1. C₁₂H₈CuN₄O₂ (space group P2₁): r²SCAN+rVV10 electron occupation of the 2p subshell per nitrogen atom 3.3, N 2p-band center vs. VBM (occupied states) -4.94 eV, electron occupation of the 1s subshell per hydrogen atom 0.7, H 1s-band center vs. VBM (occupied states) -6.49 eV
2. Zn2GaAl (space group P4/mmm): DFT-r2SCAN electron occupation of the 3p subshell per aluminum atom 2.6, centroid of the occupied Al 3p PDOS (E_F = 0) -4.68 eV
3. Ra₂CaUO₆ (space group C2/m): DFT-r2SCAN electron occupation of the 6d subshell per uranium atom 1.9, U 6d-band center vs. VBM (occupied states) -2.74 eV, electron occupation of the 5f subshell per uranium atom 2.5, U 5f-band center vs. VBM (occupied states) -1.60 eV, electron occupation of the 2p subshell per oxygen atom 4.9, O 2p-band center vs. VBM (occupied states) -1.60 eV
4. Ca7Au3 (space group P63mc): DFT-r2SCAN electron occupation of the 5d subshell per gold atom 9.9, centroid of the occupied Au 5d PDOS (E_F = 0) -4.90 eV
5. Sc₄PTe₂Se (space group P2/m): DFT-r2SCAN electron occupation of the 3d subshell per scandium atom 1.9, centroid of the occupied Sc 3d PDOS (E_F = 0) -2.91 eV, electron occupation of the 3p subshell per phosphorus atom 4.1, centroid of the occupied P 3p PDOS (E_F = 0) -3.74 eV, electron occupation of the 5s subshell per tellurium atom 1.7, centroid of the occupied Te 5s PDOS (E_F = 0) -12.37 eV
6. Mn₂AgZn₉ (space group P4/mmm): DFT-r2SCAN electron occupation of the 3d subshell per manganese atom 5.9, centroid of the occupied Mn 3d PDOS (E_F = 0) -2.84 eV, electron occupation of the 4d subshell per silver atom 9.8, centroid of the occupied Ag 4d PDOS (E_F = 0) -5.73 eV, electron occupation of the 3d subshell per zinc atom 10, centroid of the occupied Zn 3d PDOS (E_F = 0) -7.77 eV
7. TaIrTe₄ (space group Cm): r²SCAN+rVV10 electron occupation of the 5d subshell per iridium atom 8.0, centroid of the occupied Ir 5d PDOS (E_F = 0) -3.55 eV, electron occupation of the 5d subshell per tantalum atom 4.0, centroid of the occupied Ta 5d PDOS (E_F = 0) -3.12 eV, electron occupation of the 5s subshell per tellurium atom 1.8, centroid of the occupied Te 5s PDOS (E_F = 0) -11.78 eV
8. MnRhGe (space group Ima2): DFT-r2SCAN electron occupation of the 3d subshell per manganese atom 5.5, centroid of the occupied Mn 3d PDOS (E_F = 0) -3.28 eV, electron occupation of the 4d subshell per rhodium atom 8.4, centroid of the occupied Rh 4d PDOS (E_F = 0) -3.11 eV, electron occupation of the 4s subshell per germanium atom 1.4, centroid of the occupied Ge 4s PDOS (E_F = 0) -9.82 eV
9. C₉H₁₁NOS (space group P-1): r²SCAN+rVV10 electron occupation of the 2p subshell per nitrogen atom 3.5, N 2p-band center vs. VBM (occupied states) -3.24 eV, electron occupation of the 3p subshell per sulfur atom 3.7, S 3p-band center vs. VBM (occupied states) -3.74 eV
10. KCu₂ICl₂ (space group P2₁/m): r²SCAN+rVV10 electron occupation of the 3p subshell per chlorine atom 5.7, Cl 3p-band center vs. VBM (occupied states) -3.39 eV
11. CaYZn₁₀ (space group Pmmm): DFT-r2SCAN electron occupation of the 4d subshell per yttrium atom 2.9, centroid of the occupied Y 4d PDOS (E_F = 0) -2.11 eV, electron occupation of the 3d subshell per zinc atom 10, centroid of the occupied Zn 3d PDOS (E_F = 0) -7.70 eV
12. rhombohedral Y₂Fe₁₇N₃: DFT-r2SCAN electron occupation of the 4d subshell per yttrium atom 2.1, centroid of the occupied Y 4d PDOS (E_F = 0) -2.65 eV, electron occupation of the 3d subshell per iron atom 6.7, centroid of the occupied Fe 3d PDOS (E_F = 0) -2.69 eV, electron occupation of the 2p subshell per nitrogen atom 4.3, centroid of the occupied N 2p PDOS (E_F = 0) -5.56 eV
13. RhRuO4 (space group I41md): DFT-r2SCAN electron occupation of the 4d subshell per rhodium atom 7.0, centroid of the occupied Rh 4d PDOS (E_F = 0) -3.40 eV, electron occupation of the 4d subshell per ruthenium atom 5.9, centroid of the occupied Ru 4d PDOS (E_F = 0) -3.50 eV, electron occupation of the 2p subshell per oxygen atom 4.8, centroid of the occupied O 2p PDOS (E_F = 0) -4.77 eV
14. C₁₄H₁₃AgN₂O₁₀ (space group P-1): r²SCAN+rVV10 electron occupation of the 2p subshell per nitrogen atom 3.4, N 2p-band center vs. VBM (occupied states) -4.79 eV, electron occupation of the 1s subshell per hydrogen atom 0.5, H 1s-band center vs. VBM (occupied states) -6.98 eV
15. Sr3CaFe4O12 (space group P4/mmm): r²SCAN+U electron occupation of the 3d subshell per iron atom 5.6, centroid of the occupied Fe 3d PDOS (E_F = 0) -6.11 eV, electron occupation of the 2p subshell per oxygen atom 5.1, centroid of the occupied O 2p PDOS (E_F = 0) -2.71 eV
16. Pr₅Ga₃ (space group I4/mcm): DFT-r2SCAN electron occupation of the 5d subshell per praseodymium atom 2.1, centroid of the occupied Pr 5d PDOS (E_F = 0) -1.30 eV, electron occupation of the 4s subshell per gallium atom 1.2, centroid of the occupied Ga 4s PDOS (E_F = 0) -5.79 eV, electron occupation of the 4p subshell per gallium atom 2.3, centroid of the occupied Ga 4p PDOS (E_F = 0) -1.24 eV